Simulation summary

Sr2Au3Ge [Pmm2] by r²SCAN → elastic constant (C11) 56.6 GPa, elastic constant (C12) 36.9 GPa, elastic constant (C13) 40.9 GPa, elastic constant (C22) 131 GPa, elastic constant (C23) 58.7 GPa, elastic constant (C33) 123 GPa
Li2BeF4 [R-3] by HSE06 → calculated band gap 10.05 eV
EuGa2Sb2O7 [R32] by r²SCAN → mean Bader basin volume (Eu) 19.8 Å³, mean Bader basin volume (Ga) 8.8 Å³, mean Bader basin volume (Sb) 23.3 Å³, mean Bader basin volume (O) 16.5 Å³
Ti2PtGa3 [P63/mmc] by r²SCAN → volume 15.5 Å³/atom
LiSr3RuO6 [R-3c] by r²SCAN → bulk modulus 106 GPa
Nb6Mo5Zn [Immm] by r²SCAN → colour CIELAB (L*) 83, colour CIELAB (a*) 0.00, colour CIELAB (b*) 4, colour CIELAB (C*) 4
MgRuTaO6 [P42nm] by HSE06 → calculated least direct gap 2.38 eV
InSb3F18 [P-3c1] by r2SCAN+rVV10 → electron effective mass 0.76 m_e
YTiP2 [R-3m] by r²SCAN → permittivity at 633 nm (ε1) 6.8, permittivity at 633 nm (ε2) 12
Sc2SeSBr2 [Pmm2] by r2SCAN+rVV10 shifted to the HSE06 gap → calculated onset above band gap 0.47 eV, onset of direct absorption at 10 per μm 3.35 eV, direct absorption at 589 nm 0.00 per μm, efficiency of an ideal solar cell 0.5 μm thick by direct absorption 4.5 %
Ca2CuSn6 [Amm2], 119Sn Mössbauer spectrum by r²SCAN → mean isomer shift against CaSnO3 or SnO2 2.18 mm/s
Y4SnGeN [Cmcm] by r²SCAN → plasma frequency 2.23 eV, rms Fermi velocity 2.53 ×10⁵ m/s, resistivity times mean free path 27.8 ×10⁻¹⁶ Ω m², lowest plasma frequency 1.97 eV, highest plasma frequency 2.40 eV, resistivity times mean free path along best axis 24.9 ×10⁻¹⁶ Ω m²
Sc6MgBi2 [P-62m] by r²SCAN → field gradient Vzz (Mg) 0.99 ×10²¹ V/m², field gradient's asymmetry (Mg) 0.00, quadrupole coupling size (Mg) 4.75 MHz, highest NQR line (Mg) 1.42 MHz, field gradient Vzz (Bi) 6.74 ×10²¹ V/m², field gradient's asymmetry (Bi) 0.00
NbAu [P4/mmm] by r²SCAN → volume 17.4 Å³/atom
Rb2NaAmI6 [R-3m] by r2SCAN+rVV10 → magnetisation 0.15 T
TbPt2Sn [P63/mmc] by r²SCAN → bulk modulus 142 GPa
Ba4ZrV3O12 [C2] by r2SCAN+U → field gradient Vzz (Zr) -2.72 ×10²¹ V/m², field gradient's asymmetry (Zr) 0.57, quadrupole coupling size (Zr) 11.6 MHz, highest NQR line (Zr) 3.29 MHz
Ti4AlGeN2 [P-6m2] by r²SCAN → bulk modulus 175 GPa
Ti3Cu4Zn [P4/mmm] by r²SCAN → elastic constant (C11) 193 GPa, elastic constant (C12) 94.2 GPa, elastic constant (C13) 128 GPa, elastic constant (C33) 162 GPa, elastic constant (C44) 92.9 GPa, elastic constant (C66) 42.7 GPa
Cs2USCl5 [I4mm] by r2SCAN+U shifted to the HSE06 gap → refractive index at long wavelengths 1.81, electronic permittivity 3.27, refractive index at 589 nm 1.87, birefringence at long wavelengths 0.143, birefringence at 589 nm 0.189, Abbe number 16
Mg3CuAg2 [P4/mmm] by r²SCAN → mean Bader basin volume (Mg) 6.1 Å³, mean Bader basin volume (Cu) 26.0 Å³, mean Bader basin volume (Ag) 29.0 Å³
LaW8O24 [I4/mmm] by r2SCAN+U → electrons per atom (filled shells, La 5d) 1.1, band centre from the Fermi level (filled shells, La 5d) -5.37 eV, electrons per atom (filled shells, La 4f) 0.2, band centre from the Fermi level (filled shells, La 4f) -4.05 eV, electrons per atom (filled shells, W 5d) 3.1, band centre from the Fermi level (filled shells, W 5d) -6.30 eV
InSnAsSe [P3m1] by r2SCAN+rVV10 shifted to the HSE06 gap → calculated onset above band gap 0.08 eV, onset of direct absorption at 10 per μm 1.86 eV, direct absorption at 589 nm 17 per μm, efficiency of an ideal solar cell 0.5 μm thick by direct absorption 14.3 %
Rb2ThUS6 [P21/c] by r2SCAN+rVV10 → energy above hull 70 meV/atom, cohesive energy 4.94 eV/atom, density 4.78 g/cm³, formation energy with spin-orbit coupling -1.708 eV/atom
CsLiN2H4S2O6 [P-1] by r²SCAN → nearest neighbours (N–H) 1.02 Å, nearest neighbours (S–O) 1.45 Å, nearest neighbours (Li–O) 1.92 Å, nearest neighbours (Cs–O) 3.13 Å
CaMn3O5 [P21/m] by r2SCAN+U → elastic constant (C46) -5.8 GPa
La2RuAu [P2/m] by r²SCAN → volume 24.9 Å³/atom
Ti5GaAs2 [I4/mcm] by r²SCAN → states at the Fermi level 0.53 per eV per atom
In2AlVO6 [R3] by r2SCAN+U → nearest neighbours (Al–O) 1.89 Å, nearest neighbours (V–O) 1.99 Å, nearest neighbours (In–O) 2.10 Å
KAcTiO4 [P4/nmm] by HSE06 → calculated band gap 4.09 eV
Mg3Au3Ga2 [C2/m] by r²SCAN → states at the Fermi level per eV per atom of its element (Au 5d) 0.062, states at the Fermi level per eV per atom of its element (Ga 4s) 0.11, states at the Fermi level per eV per atom of its element (Ga 4p) 0.37
Gd2MoO6 [C2/c] by r²SCAN → field gradient Vzz (Mo) -8.93 ×10²¹ V/m², field gradient's asymmetry (Mo) 0.88, quadrupole coupling size (Mo) 4.75 MHz, highest NQR line (Mo) 1.28 MHz